Simulation summary

At the CCSD(T)//ωB97X-D3(BJ) level, the Br⁻ + CoClBr⁺ ion-pair channel of gas-phase CoClBr₂ under electron impact (remark: not checked against measurements; some of this molecule's thresholds have a large triples correction) shows a minimum energy thermochemically required for the reaction at 0 K of 8.58 eV.

At the CCSD(T)//ωB97X-D3(BJ) level, the reaction SnFBr₃(g) + e⁻ → SnBr₃⁻(g) + F(g) (remark: not checked against measurements) shows a minimum energy thermochemically required for the reaction at 0 K of 0.56 eV.

At the CCSD(T)//ωB97X-D3(BJ) level, the gas-phase ion-pair formation e⁻ + SnCl(NH2)3 → SnCl(NH2)2⁺ + NH2⁻ + e⁻ (remark: not checked against measurements) shows a minimum energy thermochemically required for the reaction at 0 K of 9.72 eV.

According to PBE0-D3(BJ)//ωB97X-D3(BJ), the gas-phase dissociative ionization e⁻ + C3H8 → nPr + H⁺ + 2 e⁻ (parent molecule: propane) has a minimum energy thermochemically required for the reaction at 0 K of 17.77 eV.

At the ωB97M-V//ωB97X-D3(BJ) level, dissociative electron ionisation of isolated Ir(PH₃) (products: Ir, PH₃⁺, 2 e⁻) (remark: not checked against measurements; includes a large, rough spin-orbit shift) shows a minimum energy thermochemically required for the reaction at 0 K of 11.80 eV.

According to PBE0-D3(BJ)//ωB97X-D3(BJ), the gas-phase dissociative ionization e⁻ + InCl2(dmae) → InCl(dmae) + Cl⁺ + 2 e⁻ (dmae: 2-dimethylaminoethoxo) (remark: not checked against measurements) has a minimum energy thermochemically required for the reaction at 0 K of 16.95 eV.

According to PBE0-D3(BJ)//ωB97X-D3(BJ), the gas-phase ion-pair formation e⁻ + TeMe → Te⁻ + CH3⁺ + e⁻ (remark: not checked against measurements) has a minimum energy thermochemically required for the reaction at 0 K of 10.37 eV.

According to PBE0-D3(BJ)//ωB97X-D3(BJ), the gas-phase dissociative ionization e⁻ + GaMe2I → GaMeI⁺ + CH3 + 2 e⁻ (remark: not checked against measurements) has a minimum energy thermochemically required for the reaction at 0 K of 9.75 eV.

At the PBE0-D3(BJ)//ωB97X-D3(BJ) level, the gas-phase dissociative electron attachment e⁻ + TaEtCl4 → TaEtCl3 + Cl⁻ (remark: not checked against measurements) shows a minimum energy thermochemically required for the reaction at 0 K of 0.34 eV.

At the PBE0-D3(BJ)//ωB97X-D3(BJ) level, the gas-phase dissociative ionization e⁻ + EtCHO → CH2CH2CHO + H⁺ + 2 e⁻ (parent molecule: propanal) shows a minimum energy thermochemically required for the reaction at 0 K of 17.79 eV.

At the B2GP-PLYP-D3(BJ)//ωB97X-D3(BJ) level, P⁻ production from gas-phase PN by electron attachment with N atom loss (parent molecule: phosphorus mononitride) (remark: not checked against measurements) shows a minimum energy thermochemically required for the reaction at 0 K of 5.48 eV.

At the B2GP-PLYP-D3(BJ)//ωB97X-D3(BJ) level, the gas-phase dissociative electron attachment e⁻ + TaPhF4 → TaPhF3 + F⁻ (remark: not checked against measurements) shows a minimum energy thermochemically required for the reaction at 0 K of 2.85 eV.

According to r²SCAN-D4//ωB97X-D3(BJ), the gas-phase ion-pair formation e⁻ + SiEt2 → SiEt⁺ + C2H5⁻ + e⁻ (remark: not checked against measurements) has a minimum energy thermochemically required for the reaction at 0 K of 10.00 eV.

According to CCSD(T)//ωB97X-D3(BJ), the gas-phase dissociative electron attachment e⁻ + Bi(OtBu) → Bi + OtBu⁻ (remark: not checked against measurements) has a minimum energy thermochemically required for the reaction at 0 K of 0.38 eV.

At the ωB97M-V//ωB97X-D3(BJ) level, the gas-phase dissociative electron attachment e⁻ + OsMe2 → OsMe⁻ + CH3 (remark: not checked against measurements; a ground state's spin is unsure) shows a minimum energy thermochemically required for the reaction at 0 K of 1.75 eV.

According to ωB97M-V//ωB97X-D3(BJ), dissociative electron attachment to gas-phase AlBrI yielding Br⁻ and AlI (remark: not checked against measurements) has a minimum energy thermochemically required for the reaction at 0 K of -1.02 eV.

According to B2GP-PLYP-D3(BJ)//ωB97X-D3(BJ), the gas-phase dissociative ionization e⁻ + GeMe3(NC4H8) → GeMe3 + NC4H8⁺ (rearranged) + 2 e⁻ (ligand: pyrrolidino) (remark: not checked against measurements) has a minimum energy thermochemically required for the reaction at 0 K of 8.47 eV.

At the ωB97M-V//ωB97X-D3(BJ) level, the F⁻ + TaF⁺ ion-pair channel of gas-phase TaF₂ under electron impact (remark: not checked against measurements; a ground state's spin is unsure) shows a minimum energy thermochemically required for the reaction at 0 K of 10.79 eV.

According to B2GP-PLYP-D3(BJ)//ωB97X-D3(BJ), the gas-phase dissociative electron attachment e⁻ + ZrCl3(Me-amd) → ZrCl2(Me-amd)⁻ + Cl (Me-amd: N,N'-dimethylacetamidinato) (remark: not checked against measurements; a ground state's spin is unsure) has a minimum energy thermochemically required for the reaction at 0 K of 4.51 eV.

At the PBE0-D3(BJ)//ωB97X-D3(BJ) level, the gas-phase dissociative ionization e⁻ + tmeda → (CH3)2NCH2CH2⁺ (rearranged) + NMe2 + 2 e⁻ (parent molecule: tetramethylethylenediamine) shows a minimum energy thermochemically required for the reaction at 0 K of 7.83 eV.

At the PBE0-D3(BJ)//ωB97X-D3(BJ) level, the gas-phase dissociative electron attachment e⁻ + MoMe5 → MoMe4 + CH3⁻ (remark: not checked against measurements) shows a minimum energy thermochemically required for the reaction at 0 K of 1.27 eV.

At the B2GP-PLYP-D3(BJ)//ωB97X-D3(BJ) level, dissociative attachment of a free electron to an isolated PbO molecule producing Pb and O⁻ (remark: not checked against measurements; an atom's spin-orbit lowering may be too small) shows a minimum energy thermochemically required for the reaction at 0 K of 2.87 eV.

At the ωB97M-V//ωB97X-D3(BJ) level, the gas-phase dissociative ionization e⁻ + GeH2Et → GeH2 + C2H5⁺ + 2 e⁻ (remark: not checked against measurements) shows a minimum energy thermochemically required for the reaction at 0 K of 9.92 eV.

At the PBE0-D3(BJ)//ωB97X-D3(BJ) level, the gas-phase dissociative electron attachment e⁻ + CoCl2(tmeda) → CoCl2⁻ + tmeda (tmeda: tetramethylethylenediamine) (remark: not checked against measurements) shows a minimum energy thermochemically required for the reaction at 0 K of -0.17 eV.

According to r²SCAN-D4//ωB97X-D3(BJ), the gas-phase ion-pair formation e⁻ + Nb(NtBu)F → NbF⁻ + NtBu⁺ (rearranged) + e⁻ (remark: not checked against measurements; a ground state's spin is unsure) has a minimum energy thermochemically required for the reaction at 0 K of 10.45 eV.

At the r²SCAN-D4//ωB97X-D3(BJ) level, the gas-phase dissociative ionization e⁻ + SiH2(AsH3) → SiH(AsH3)⁺ + H + 2 e⁻ (remark: not checked against measurements) shows a minimum energy thermochemically required for the reaction at 0 K of 10.19 eV.

At the PBE0-D3(BJ)//ωB97X-D3(BJ) level, the reaction TeF₆(g) + e⁻ → TeF₅⁻(g) + F(g) (remark: not checked against measurements) shows a minimum energy thermochemically required for the reaction at 0 K of -1.12 eV.

At the B2GP-PLYP-D3(BJ)//ωB97X-D3(BJ) level, dissociative electron attachment to gas-phase CH₂Cl₂ yielding Cl⁻ and CH₂Cl (remark: not checked against measurements) shows a minimum energy thermochemically required for the reaction at 0 K of -0.27 eV.

According to B2GP-PLYP-D3(BJ)//ωB97X-D3(BJ), the Br⁻ + GaBrI⁺ ion-pair channel of gas-phase GaBr₂I under electron impact (remark: not checked against measurements) has a minimum energy thermochemically required for the reaction at 0 K of 7.74 eV.

According to PBE0-D3(BJ)//ωB97X-D3(BJ), the ionizing electron–ZrF₃(NH₂) collision in the gas phase that yields the ZrF₃ cation, a neutral NH₂ fragment and 2 free electrons (remark: not checked against measurements) has a minimum energy thermochemically required for the reaction at 0 K of 12.17 eV.

At the r²SCAN-D4//ωB97X-D3(BJ) level, the reaction NH₂Br(g) + e⁻ → NHBr⁺(g) + H(g) + 2e⁻ (remark: not checked against measurements; a ground state's spin is unsure) shows a minimum energy thermochemically required for the reaction at 0 K of 13.81 eV.

At the CCSD(T)//ωB97X-D3(BJ) level, the gas-phase ion-pair formation e⁻ + SiH2(OMe2) → SiH2⁻ + Me2O⁺ + e⁻ (remark: not checked against measurements) shows a minimum energy thermochemically required for the reaction at 0 K of 9.68 eV.